Simulation summary

1. Nb4InC3 [P6_3/mmc, #194]: DFT (r2SCAN) formation energy -0.6 eV atom⁻¹
2. Ni5Si3 [P6_3/mcm, #193]: DFT (r2SCAN) rigidity modulus 66 GPa, Young's modulus of elasticity 176 GPa [experiment: Ni5Si3 (phase not stated): Young's modulus 176.58 GPa]
3. LiHf20Ag3Sn12 [P-31m]: DFT (r2SCAN) formation energy -0.4 eV atom⁻¹
4. benitoite-type BaSi4O9: DFT (r2SCAN) self-trapped hole level depth 1.95 eV, energy gain upon hole self-trapping 0.686 eV
5. BaPo [Fm-3m, #225]: r2SCAN+rVV10 rigidity modulus 17 GPa, Young's modulus of elasticity 43 GPa
6. ScCu2Si2 [I4/mmm, #139]: DFT (r2SCAN) density 5.23 g/cm3, energy relative to competing phases -35 meV per atom, cohesive energy per atom 4.76 eV atom⁻¹, total DOS at the Fermi energy 0.20 per eV per atom
7. MgZn3S4 [Pmn2_1, #31], (100) surface plane: DFT (r2SCAN) surface energy 0.5 J m-2
8. Pr7UN8 [Fm-3m, #225]: r2SCAN+rVV10 cell volume per atom 17 Å³ per atom
9. Dy3GaO6 [Cmc2_1, #36]: hybrid DFT (HSE06) (remark: 4f levels left out) calculated direct band gap 5.47 eV
10. Mo3Si4 [I4/mmm], (112) surface: DFT (r2SCAN) surface energy 2.4 J m-2
11. Ag2CdSiS4 [Pc, #7]: DD-r2SCANH with spin-orbit coupling lowest direct band-to-band transition energy minus band gap in DD-r2SCANH 0.06 eV
12. PbTi3O7 [P21/m]: hybrid DFT (HSE06) formation energy -2.8 eV atom⁻¹
13. ZnO, hydrogen interstitial defect: the study of a defect in DD-RSH-CAM (with r2SCAN's lattice and size correction) H⁺ interstitial formation energy for EF at the top of the valence band (DD-RSH-CAM, chemical potential set by H2 gas) -1.89 eV
14. MnRuSn4 [I422, #97]: DFT (r2SCAN) elongation of the equilibrium morphology 1, flatness of the minimum-surface-energy crystal shape 1.02, weighted surface energy of the Wulff shape 0.805 J m-2, formation energy of a 5 nm nanoparticle 0.061 eV atom⁻¹, ECS sphericity 0.93
15. CdZnSi2As4 [I-4, #82], sodium replacing zinc: a hydrogen-like model (on r2SCAN's band mass) (remark: a hydrogen-like estimate) acceptor energy level EA measured from the top of the valence band 0.03 eV, depth of the deepest CTL from the closest band edge 0.03 eV
16. Sc16Ge7SbSe32 [P-43m, #215], (110) surface plane: DFT (r2SCAN) (remark: perhaps lowered by a distortion) surface energy 0.5 J m-2
17. Ti8C3N4 [C2/m]: DFT (r2SCAN) formation energy -1.5 eV atom⁻¹
18. ScTiN [Pnma, #62], neutral vacant nitrogen site, N-rich: DFT (r2SCAN) energy of formation 4.7 eV
19. Zn4V2O9 [P2_1, #4]: DFT (r2SCAN) formation energy -2.1 eV atom⁻¹
20. Lu2O3 [Ia-3]: r2SCAN+rVV10 formation energy -3.9 eV atom⁻¹ [experiment: formation enthalpy -1878.2 kJ/mol (298.15 K)]
21. LaThN2 [R-3m, #166], (10-14) surface plane: DFT (r2SCAN) O adsorption energy (r2SCAN) -1.583 eV
22. Pb15Zr16TiO48 [P1, #1], no spin: DFT (r2SCAN) cell volume per atom 15 Å³ per atom
23. Sc2SnTe [Cmcm, #63]: r2SCAN+rVV10 cell volume per atom 24 Å³ per atom
24. Li2CuAlO4 [P2/m]: DFT (r2SCAN) maximum local magnetic moment 1.00 μB, saturation magnetization 0.00 T, energy change from FM to the most stable non-FM ordering -38 meV per magnetic atom